Simulation summary

When graphene-supported Nb_4 cluster (lowest-energy flat-lying configuration) is calculated with r2SCAN+rVV10, the min. d(Nb–Nb), intracluster is 2.42 Å, the shortest distance to a surface C atom is 2.26 Å, the Bader charge transfer from the cluster to the support (positive when the cluster loses electrons) is 1.71 e, the net spin magnetization of the cluster by Hirshfeld partitioning is 2.8 μB and the metal–support adhesion energy of the whole cluster, with the free cluster held in its adsorbed shape (positive if bound) is 3.19 eV.